- a-InGaZnO4, O atom (bonded to 2 Ga and 2 Zn; to 1 Ga and 2 Zn without the defect; 3.00 Å from the defect) at interstitial H (charge -1; as a hydroxyl; nearest metals Zn at 2.3 Å, Ga at 2.5 Å, Zn at 2.8 Å, Ga at 2.9 Å and Ga at 3.2 Å): r2SCAN meta-GGA (remark: not checked against measurements; a learned potential made the glass; it may ionize in a larger cell; metals trap two of the electrons, and in HSE06 such forms are almost never as stable as charge +1; includes a lasting rearrangement of the glass; without the cell's charged background, about 0.2 eV higher per unit of positive charge; with the core hole its sign may differ) O 1s binding energy shift in the initial-state approximation, relative to the O mean in the pristine film 0.61 eV, change in the atom's initial-state O 1s binding energy on introducing the defect 0.24 eV